Calculated properties

crystal	case	theory	remark	result
CH3F adsorbed on Ru(0001), with a quarter layer of O in hcp hollows (2×2)	coverage 0.99 per nm², intact	r2SCAN+rVV10	-	net atoms-in-molecules (Bader) charge on the adsorbate 0.01 e; ΔΦ_ads -0.74 eV
AlHF adsorbed on the Ir (111) facet	-	rev-vdW-DF2	a bond is so stretched that an adsorbate may be little more than its pieces	net QTAIM charge on the adsorbate 1.19 e; change in work function due to adsorption of one adsorbate per 1.03 nm² 0.26 eV; highest unscaled harmonic adsorbate frequency ω_max 2028 cm-1
adsorbed NO on a fluorinated monoclinic HfO2 (-111) surface carrying 18.3 F atoms per nm²	molecular adsorption, coverage 0.76 nm⁻²	r2SCAN+rVV10	the surface is metastable, as it has a lower form	net atoms-in-molecules (Bader) charge on the adsorbate 0.06 e; vacuum level shift ΔE_vac due to adsorption -0.26 eV; absolute value of the Hirshfeld magnetic moment on the adsorbate 0.89 Bohr magnetons
1,3-dimethylimidazol-2-ylidene adsorbed on α-cristobalite SiO2(101) with 2.4 OSiMe3 and 2.4 OH per nm²	molecular adsorption, coverage 0.61 nm⁻²	r2SCAN+rVV10	distant slab atoms move, so it may depend on the cell's size; one of several forms of this termination	net atoms-in-molecules (Bader) charge on the adsorbate 0.15 e; vacuum level shift ΔE_vac due to adsorption -0.66 eV
Ta(HCl)(NH2)Cl adsorbed on the N-terminated (10-11) surface of ε-TaN	-	rev-vdW-DF2	some starts fell apart, so it may be short-lived	net QTAIM charge on the adsorbate 0.47 e; change in work function due to adsorption of one adsorbate per 1.12 nm² -0.21 eV; highest unscaled harmonic adsorbate frequency ω_max 3418 cm-1
OH adsorption complex on clean Ni(111)	molecular adsorption, coverage 1.20 nm⁻²	r2SCAN+rVV10	-	net atoms-in-molecules (Bader) charge on the adsorbate -0.58 e; ΔΦ_ads -0.50 eV; absolute value of the Hirshfeld magnetic moment on the adsorbate 0.09 Bohr magnetons
SiMe2Cl2 adsorbed on a free monolayer of MoS2	molecular adsorption, coverage 0.72 nm⁻²	r2SCAN+rVV10	-	net atoms-in-molecules (Bader) charge on the adsorbate 0.00 e; vacuum level shift ΔE_vac due to adsorption -0.44 eV
HfCl4 adsorbed on amorphous Si3N4 with 4.3 F and 4.3 NH per nm²	molecular adsorption, coverage 0.86 nm⁻²	r2SCAN+rVV10	one small patch, and a learned potential made the glass; the surface is metastable, as it has a lower form	net atoms-in-molecules (Bader) charge on the adsorbate -0.06 e; vacuum level shift ΔE_vac due to adsorption 1.22 eV
SiMe4 adsorbed on Si(110), with one H on each top Si atom	molecular adsorption, coverage 0.80 nm⁻²	r2SCAN+rVV10	-	net atoms-in-molecules (Bader) charge on the adsorbate -0.01 e; vacuum level shift ΔE_vac due to adsorption -0.03 eV
aniline adsorbed on Ge(100)-(2×1), with one OH and one H on each dimer, and every OH on the same side of the row	molecular adsorption, coverage 0.78 nm⁻²	r2SCAN+rVV10	-	net atoms-in-molecules (Bader) charge on the adsorbate 0.04 e; vacuum level shift ΔE_vac due to adsorption -0.23 eV
adsorbed MoOI2 on Mo(110) with preadsorbed O at 8.0 atoms/nm²	surface cell area 1.12 nm²	rev-vdW-DF2	the layer rearranges into a higher form than its reference, and a lower one may exist	net QTAIM charge on the adsorbate -1.19 e; work-function difference between the surface with and without the adsorbate -0.50 eV; highest unscaled harmonic adsorbate frequency ω_max 519 cm-1
WCl6 on amorphous Al2O3 with 7.2 OH/nm²	molecular adsorption, coverage 0.90 nm⁻²	r2SCAN+rVV10	one small patch, and a learned potential made the glass; the surface is metastable, as it has a lower form; a bond of the surface opens	net atoms-in-molecules (Bader) charge on the adsorbate -0.08 e; vacuum level shift ΔE_vac due to adsorption 0.19 eV
HfF4 adsorption complex on fully NH-terminated TiN(111), the NH sitting in the following N layer positions	molecular adsorption, coverage 1.08 nm⁻²	r2SCAN+rVV10	an idealized termination	net atoms-in-molecules (Bader) charge on the adsorbate -0.25 e; ΔΦ_ads 2.95 eV
OH adsorbed on NH2/NH3-terminated AlN(0001), 3 NH2 and 1 NH3 per 4 top Al atoms	molecular adsorption, coverage 1.00 nm⁻²	r2SCAN+rVV10	the slab has an unscreened polarization field	net atoms-in-molecules (Bader) charge on the adsorbate -0.41 e; vacuum level shift ΔE_vac due to adsorption 0.41 eV; absolute value of the Hirshfeld magnetic moment on the adsorbate 0.53 Bohr magnetons
adsorbed Ta(CH3C(CH2)CH3)(CH3)3Cl on the aluminum-terminated (110) surface of Al3Ta	-	rev-vdW-DF2	-	net QTAIM charge on the adsorbate -2.60 e; change in work function due to adsorption of one adsorbate per 1.4 nm² 0.29 eV; highest unscaled harmonic adsorbate frequency ω_max 3041 cm-1
TiCl4/fluorinated w-ZnO(10-10) (11.9 F nm⁻²)	molecular adsorption, coverage 0.75 nm⁻²	r2SCAN+rVV10	partly dissociated, with a bond stretched by over 18%; the surface is metastable, as it has a lower form; at best metastable, as a reacted form is lower in r2SCAN+rVV10; a bond of the surface opens	net atoms-in-molecules (Bader) charge on the adsorbate -0.02 e; vacuum level shift ΔE_vac due to adsorption -0.15 eV
benzotriazole adsorbed on bare α-MoO3(010)	molecular adsorption, coverage 0.77 nm⁻²	r2SCAN+rVV10	the gap nearly closes, so it's sensitive to the cell and method	net atoms-in-molecules (Bader) charge on the adsorbate 0.07 e; vacuum level shift ΔE_vac due to adsorption 0.03 eV
SiMe2(NMe2)2 adsorbed on Co(0001), with a full layer of H in fcc hollows	molecular adsorption, coverage 1.19 nm⁻²	r2SCAN+rVV10	at best metastable, as a reacted form is lower in r2SCAN+rVV10	net atoms-in-molecules (Bader) charge on the adsorbate 0.02 e; ΔΦ_ads -0.45 eV; absolute value of the Hirshfeld magnetic moment on the adsorbate 0.01 Bohr magnetons
CH3CH* on Al/Rh-terminated RhAl(110)	-	rev-vdW-DF2	-	net QTAIM charge on the adsorbate -0.52 e; change in work function due to adsorption of one adsorbate per 1.01 nm² -0.35 eV; highest unscaled harmonic adsorbate frequency ω_max 2997 cm-1
CH3CH2CHC adsorbed on Ni/Si-terminated NiSi(111)	-	rev-vdW-DF2	-	net QTAIM charge on the adsorbate -2.00 e; change in work function due to adsorption of one adsorbate per 1.16 nm² -0.30 eV; highest unscaled harmonic adsorbate frequency ω_max 3014 cm-1
adsorbed SiH3 on Si-terminated Mo5Si3(110)	-	rev-vdW-DF2	-	net QTAIM charge on the adsorbate -0.20 e; change in work function due to adsorption of one adsorbate per 1.01 nm² -0.03 eV; highest unscaled harmonic adsorbate frequency ω_max 2101 cm-1
RhCp adsorbed on Rh(111)	-	rev-vdW-DF2	-	net QTAIM charge on the adsorbate 0.26 e; change in work function due to adsorption of one adsorbate per 1.01 nm² -1.00 eV; highest unscaled harmonic adsorbate frequency ω_max 3160 cm-1
Ru(CH3C(CH)C(CH2)CH3)(CO)3 adsorbed on Ru/Si-terminated CsCl-type RuSi(110)	-	rev-vdW-DF2	-	net QTAIM charge on the adsorbate -0.52 e; change in work function due to adsorption of one adsorbate per 1.7 nm² -0.21 eV; highest unscaled harmonic adsorbate frequency ω_max 3143 cm-1
NH3 adsorbed on W(110), with half a layer of O in threefold hollows (2×1)	coverage 0.88 per nm², intact	r2SCAN+rVV10	-	net atoms-in-molecules (Bader) charge on the adsorbate 0.13 e; ΔΦ_ads -0.83 eV
Ti(OMe)4 adsorbed on bare Cu(111)	molecular adsorption, coverage 1.14 nm⁻²	r2SCAN+rVV10	-	net atoms-in-molecules (Bader) charge on the adsorbate -0.11 e; ΔΦ_ads -1.28 eV
adsorbed SiH3SiH2SiH2 on Si-terminated NiSi2(111)	-	rev-vdW-DF2	some starts fell apart, so it may be short-lived	net QTAIM charge on the adsorbate 0.06 e; change in work function due to adsorption of one adsorbate per 1.15 nm² -0.04 eV; highest unscaled harmonic adsorbate frequency ω_max 2147 cm-1
SiIN(CH3)2 on the silicon-terminated (021) surface of C49-phase TiSi2 (lattice parameters a < c < b)	-	rev-vdW-DF2	-	net QTAIM charge on the adsorbate -0.44 e; change in work function due to adsorption of one adsorbate per 1.36 nm² -0.53 eV; highest unscaled harmonic adsorbate frequency ω_max 3020 cm-1
CH3C(CH2)(CH3)N adsorbed on Mo/Si-terminated tetragonal MoSi2(110)	-	rev-vdW-DF2	-	net QTAIM charge on the adsorbate -1.72 e; change in work function due to adsorption of one adsorbate per 1.25 nm² -0.26 eV; highest unscaled harmonic adsorbate frequency ω_max 3011 cm-1
(CH3)3CN adsorbed on Mo/N-terminated β-Mo2N(001)	-	rev-vdW-DF2	-	net QTAIM charge on the adsorbate -0.93 e; change in work function due to adsorption of one adsorbate per 1.08 nm² -0.46 eV; highest unscaled harmonic adsorbate frequency ω_max 3004 cm-1
CO2/NiAl(110), clean surface	molecular adsorption, coverage 1.08 nm⁻²	r2SCAN+rVV10	at best metastable, as a reacted form is lower in r2SCAN+rVV10	net atoms-in-molecules (Bader) charge on the adsorbate -1.50 e; ΔΦ_ads 0.33 eV
atomic Cl adsorbed on fluorinated bixbyite Y2O3(111), with 3.1 bridging F per nm²	areal density of adsorbates: 0.52 nm⁻²	r2SCAN+rVV10	a self-trapped state could be lower; the gap nearly closes, so it's sensitive to the cell and method	net atoms-in-molecules (Bader) charge on the adsorbate -0.81 e; vacuum level shift ΔE_vac due to adsorption 0.42 eV; absolute value of the Hirshfeld magnetic moment on the adsorbate 0.00 Bohr magnetons
AlMe3 adsorbed on hydroxylated MgO(111), with 13.1 bridging OH per nm²	molecular adsorption, coverage 1.09 nm⁻²	r2SCAN+rVV10	-	net atoms-in-molecules (Bader) charge on the adsorbate 0.02 e; vacuum level shift ΔE_vac due to adsorption 1.96 eV